First-principles data

1. orthorhombic BeSnN2 (Pna2_1, No. 33), at 300 K: DFT-r2SCAN 50% thermal conductivity accumulation frequency at 100 nm grain size 103 cm-1, 90% thermal conductivity accumulation frequency at 100 nm grain size 207 cm-1
2. orthorhombic MgCrBO4 (Pnma, No. 62), at 600 K: r²SCAN+U 50% thermal conductivity accumulation frequency at 100 nm grain size 146 cm-1, 90% thermal conductivity accumulation frequency at 100 nm grain size 308 cm-1
3. triclinic Ca4TaN4 (P-1, No. 2), at 600 K: DFT-r2SCAN 50% thermal conductivity accumulation frequency at 100 nm grain size 67 cm-1, 90% thermal conductivity accumulation frequency at 100 nm grain size 204 cm-1
4. tetragonal Zn2SiSe4 (I-42m, No. 121), at 600 K: DFT-r2SCAN 50% thermal conductivity accumulation frequency at 100 nm grain size 48 cm-1, 90% thermal conductivity accumulation frequency at 100 nm grain size 86 cm-1
5. tetragonal Nb2FePtSn2 (I-42d, No. 122), at 600 K: DFT-r2SCAN 50% thermal conductivity accumulation frequency at 100 nm grain size 68 cm-1, 90% thermal conductivity accumulation frequency at 100 nm grain size 189 cm-1
6. orthorhombic lithium trisilicate (Li2Si3O7) (Pbcm, No. 57), at 300 K: DFT-r2SCAN 50% thermal conductivity accumulation frequency at 100 nm grain size 138 cm-1, 90% thermal conductivity accumulation frequency at 100 nm grain size 365 cm-1
7. BaRhRuO6 (P312), at 300 K: DFT-r2SCAN 50% thermal conductivity accumulation frequency at 100 nm grain size 79 cm-1, 90% thermal conductivity accumulation frequency at 100 nm grain size 276 cm-1
8. rhombohedral Bi2NiGaO6 (R3, No. 146), at 600 K: r²SCAN+U 50% thermal conductivity accumulation frequency at 100 nm grain size 52 cm-1, 90% thermal conductivity accumulation frequency at 100 nm grain size 187 cm-1
9. orthorhombic SrSnSe3 (Pnma, No. 62), at 600 K: r²SCAN+rVV10 50% thermal conductivity accumulation frequency at 100 nm grain size 49 cm-1, 90% thermal conductivity accumulation frequency at 100 nm grain size 125 cm-1
10. orthorhombic Ba3CaSn2 (Ibam, No. 72), at 300 K: DFT-r2SCAN 50% thermal conductivity accumulation frequency at 100 nm grain size 33 cm-1, 90% thermal conductivity accumulation frequency at 100 nm grain size 114 cm-1
11. orthorhombic Ag3NbTe2Se2 (Cmm2, No. 35), at 300 K: r²SCAN+rVV10 50% thermal conductivity accumulation frequency at 100 nm grain size 25 cm-1, 90% thermal conductivity accumulation frequency at 100 nm grain size 51 cm-1
12. tetragonal MgCr5S8 (I-4m2, No. 119), at 600 K: DFT-r2SCAN 50% thermal conductivity accumulation frequency at 100 nm grain size 72 cm-1, 90% thermal conductivity accumulation frequency at 100 nm grain size 188 cm-1
13. trigonal Co4Nb2O9 (P-3c1, No. 165), at 300 K: r²SCAN+U 50% thermal conductivity accumulation frequency at 100 nm grain size 72 cm-1, 90% thermal conductivity accumulation frequency at 100 nm grain size 194 cm-1
14. monoclinic AuSbTe (C2/c, No. 15), at 600 K: r²SCAN+rVV10 50% thermal conductivity accumulation frequency at 100 nm grain size 33 cm-1, 90% thermal conductivity accumulation frequency at 100 nm grain size 59 cm-1
15. monoclinic tantalum trisulfide (TaS3) (C2/m, No. 12), at 600 K: r²SCAN+rVV10 50% thermal conductivity accumulation frequency at 100 nm grain size 69 cm-1, 90% thermal conductivity accumulation frequency at 100 nm grain size 247 cm-1
16. monoclinic La2CoGeO6 (P2_1/c, No. 14), at 300 K: r²SCAN+U 50% thermal conductivity accumulation frequency at 100 nm grain size 66 cm-1, 90% thermal conductivity accumulation frequency at 100 nm grain size 276 cm-1
17. rhombohedral PZO (PbZrO3) (R-3, No. 148), at 600 K: r²SCAN+rVV10 50% thermal conductivity accumulation frequency at 100 nm grain size 47 cm-1, 90% thermal conductivity accumulation frequency at 100 nm grain size 258 cm-1
18. BaGa2SiSe6 (P1), at 600 K: r²SCAN+rVV10 50% thermal conductivity accumulation frequency at 100 nm grain size 31 cm-1, 90% thermal conductivity accumulation frequency at 100 nm grain size 113 cm-1
19. orthorhombic strontium iodide (SrI2) (Pnma, No. 62), at 300 K: r²SCAN+rVV10 50% thermal conductivity accumulation frequency at 100 nm grain size 29 cm-1, 90% thermal conductivity accumulation frequency at 100 nm grain size 76 cm-1
20. tetragonal InGeWO6 (P4_2nm, No. 102), at 300 K: r²SCAN+U 50% thermal conductivity accumulation frequency at 100 nm grain size 98 cm-1, 90% thermal conductivity accumulation frequency at 100 nm grain size 235 cm-1
21. trigonal CdAlIO6 (P-31c, No. 163), at 600 K: DFT-r2SCAN 50% thermal conductivity accumulation frequency at 100 nm grain size 85 cm-1, 90% thermal conductivity accumulation frequency at 100 nm grain size 342 cm-1
22. rhombohedral tristrontium tungstate (Sr3WO6) (R-3, No. 148), at 600 K: DFT-r2SCAN 50% thermal conductivity accumulation frequency at 100 nm grain size 50 cm-1, 90% thermal conductivity accumulation frequency at 100 nm grain size 146 cm-1
23. BiScS3 (P21/m), at 600 K: r²SCAN+rVV10 50% thermal conductivity accumulation frequency at 100 nm grain size 53 cm-1, 90% thermal conductivity accumulation frequency at 100 nm grain size 195 cm-1
24. rhombohedral Ba2Mg(BO3)2 (R-3m, No. 166), at 300 K: DFT-r2SCAN 50% thermal conductivity accumulation frequency at 100 nm grain size 84 cm-1, 90% thermal conductivity accumulation frequency at 100 nm grain size 272 cm-1